Calculated properties

Task: estimate the r2SCAN result for the neutral V_Si defect in monoclinic Si₂As₂H₇ (P2₁/c, monoclinic).
Answer: change in net magnetic moment per vacancy 0.00 Bohr magnetons

Q: What does r2SCAN give for the neutral V_W defect in tetragonal intermetallic Ta₂NbW₆Os (P4/mmm, tetragonal)?
A: The change in net magnetic moment per vacancy is 0.00 Bohr magnetons.

Q: What does r2SCAN give for the neutral Vac_O defect in α-Zn₂V₂O₇ (C2/c, monoclinic)?
A: The change in net magnetic moment per vacancy is 2 Bohr magnetons.

Task: estimate the r2SCAN result for the neutral V_Ir defect in monoclinic intermetallic Ir₂Al (P2/m, monoclinic).
Answer: change in net magnetic moment per vacancy 0.00 Bohr magnetons

Q: What does r2SCAN give for the neutral V_S defect in triclinic sodium molybdenum sulfide (Na₂Mo₃S₄) (P1̄, triclinic)?
A: The change in net magnetic moment per vacancy is 0.00 Bohr magnetons.

Q: What does HSE06+D3 give for the neutral V_Te defect in rhombohedral lutetium aluminum telluride (LuAlTe₃) (R3m, rhombohedral)?
A: The change in net magnetic moment per vacancy is 0.00 Bohr magnetons.

Task: estimate the r2SCAN result for the neutral V_K defect in tetragonal cesium potassium silicide (CsKSi₂) (I4₁/acd, tetragonal).
Answer: change in net magnetic moment per vacancy 0.95 Bohr magnetons

Task: estimate the r2SCAN+rVV10 result for a neutral Cd vacancy in Cd2TeS (R3m).
Answer: change in net magnetic moment per vacancy 0.00 Bohr magnetons